First-principles data

When RbKNaAlH2F4 (#131) is calculated with r2SCAN+rVV10, the magnetic moment is 0.00 μB/atom.
When β-cristobalite SiO2 (#122) is calculated with r2SCAN, for one domain at 0 K, the size of the longitudinal piezoelectric coefficient d along c is 0.0 pC/N.
We ran a learned potential, harmonic, on a structure that the potential relaxed and DFT didn't on Ca2FeMo3O12 (I41/a) (element: Fe) and found that its lowest optical phonon at Γ (negative if imaginary) by a learned potential is 15 cm⁻¹, its highest phonon at Γ without the LO shift by a learned potential is 911 cm⁻¹, its lowest phonon among the waves that double the cell (negative if imaginary) by a learned potential is 9 cm⁻¹, its most imaginary phonon (negative, or 0 if there is none) by a learned potential is 0 cm⁻¹, its top of the phonon spectrum by a learned potential is 924 cm⁻¹ and its mean phonon frequency by a learned potential is 374 cm⁻¹.
We ran DFT (r2SCAN) on MgZn2As2 (#137) and found that its calculated band gap is 0.87 eV.
When Sb2Te3 (#62) (temperature: 300) is calculated with r2SCAN+rVV10, the lattice thermal conductivity in its best direction at 300 K by the Boltzmann equation in r2SCAN is 1.64 W/(m K), the mean lattice thermal conductivity with one isotope of each element at 300 K by the Boltzmann equation in r2SCAN is 0.91 W/(m K), the share of the heat-carrying phonons' scattering that is by four-phonon collisions at 300 K by the Boltzmann equation in r2SCAN is 8.8 % and the free path beyond which half of the heat is carried at 300 K by the Boltzmann equation in r2SCAN is 16.3 nm.
We ran r2SCAN+rVV10 on the (110) face of Zn3TeS2 (#36) and found that its ionization potential is 6.09 eV.
We ran r2SCAN+rVV10 on rock-salt MgS (#225) and found that its formation energy is -1.70 eV/atom. Experiment gives MgS (Fm-3m) a formation enthalpy of -347 kJ/mol (298 K).
We ran r2SCAN+rVV10 on NdHf3S6 (#63) (remark: 4f levels left out) and found that its calculated band gap is 0.00 eV.